Simulation summary

Rb3CaMn2Br9 in P-3m1
functional: r2SCAN+U+rVV10
ΔHf: -1.77 eV/atom